Compound & Case & Method & Remark & Longest N-H bond length in the molecule [Å] & Largest displacement of an atom of the sheet [Å] & Net spin moment [μB] & Size of the largest atomic moment that opposes the main one (in its PAW sphere) [μB] & Size of the largest atomic moment (in its PAW sphere) [μB] \\
\hline
one NH$_{3}$ molecule on free-standing monolayer 1H-MoS$_{2}$ with a vacancy of one Mo and all its six S neighbours & chemisorbed & r2SCAN+rVV10 & one such state, which may not be the lowest & 1.035 & 0.19 & 2 & 0.28 & 0.77 \\